Computed values

Task: estimate the DFT-PBEsol result for AgLa₂Si (space group No. 47).
Answer: bulk modulus 61 GPa

Task: estimate the DFT-PBEsol result for Cu₃Si₂ (space group No. 166).
Answer: bulk modulus 145 GPa

Task: estimate the DFT-PBEsol result for GaAuLaBa (space group No. 216).
Answer: bulk modulus 49 GPa

Task: estimate the DFT-PBEsol result for Sc4CuAg3 (space group Im-3m).
Answer: bulk modulus 93 GPa

Task: estimate the HSE06+D3(BJ) result for YHBr₂ (space group No. 194).
Answer: bulk modulus 34 GPa

Q: What does SevenNet-0 (machine-learned potential) give for Pd₃Mo (space group No. 139)?
A: The bulk modulus is 195 GPa.

Q: What does PET-OMAD-S (machine-learned potential) give for SnGeSSe (space group No. 160)?
A: The bulk modulus is 46 GPa.

Q: What does DFT-PBEsol give for AlAu₂Ca (space group No. 194)?
A: The bulk modulus is 71 GPa.

Task: estimate the PET-OMAD-S (machine-learned potential) result for ZnCu₂Au (space group No. 123).
Answer: bulk modulus 141 GPa

Q: What does MACE-MPA-0 (machine-learned potential) give for EuCa2Zn2 (space group Cmmm)?
A: The bulk modulus is 27 GPa.

Task: estimate the DFT-PBEsol result for half-Heusler AlLiGe.
Answer: bulk modulus 60 GPa

Q: What does DFT-HSE06 give for GaHf₂C (space group No. 166)?
A: The bulk modulus is 145 GPa.

Q: What does PET-MAD-S 1.6 (machine-learned potential) give for GaAlAg₂S₂Te₂ (space group No. 1)?
A: The bulk modulus is 52 GPa.

Task: estimate the DFT-HSE06 result for NbB₃ (space group No. 166).
Answer: bulk modulus 251 GPa

Q: What does DFT-PBEsol give for InScKCsCl₆ (space group No. 146)?
A: The bulk modulus is 18 GPa.

Q: What does EAM (force field) give for Pd₃Pt₅ (space group No. 166)?
A: The bulk modulus is 278 GPa.

Q: What does DFT-PBEsol give for titanium orthosilicate (space group No. 141)?
A: The bulk modulus is 238 GPa.

Q: What does DFT-PBEsol give for NbPt3 (space group I4/mmm)?
A: The bulk modulus is 284 GPa.

Q: What does MACE-MPA-0 (machine-learned potential) give for AlAgSO₅ (space group No. 15)?
A: The bulk modulus is 75 GPa.

Q: What does DFT-HSE06 give for platinum digermanide (space group No. 225)?
A: The bulk modulus is 131 GPa.

Task: estimate the DFT-PBEsol result for Ba₂H₂BrCl₃ (space group No. 6).
Answer: bulk modulus 32 GPa

Task: estimate the DFT-PBEsol result for ThNa₂K₂S₄ (space group No. 12).
Answer: bulk modulus 26 GPa

Q: What does AM05 give for Be₂LiNaAs₂ (space group No. 164)?
A: The bulk modulus is 46 GPa.

Q: What does DFT-r2SCAN give for silver aluminium diselenide (space group No. 84)?
A: The bulk modulus is 11 GPa.